Q: What does optB88-vdW give for Ba3Zr2O7 (I4/mmm)?
A: The ΔEf is -3.6 eV/atom.

Task: estimate the DFT-PBE result for NiGe (Pm-3m).
Answer: ΔEf -0.1 eV/atom

Task: estimate the DFT-PBEsol result for RuNiAl4 (R-3m) (using the RuNiSi4 cell parameters).
Answer: density of states within about 0.2 eV of the Fermi energy 0.496 states/eV per atom

Task: estimate the DFT-PBE result for a sheet of ReMoO6 (remark: doubtful).
Answer: work function Φ 6.0 eV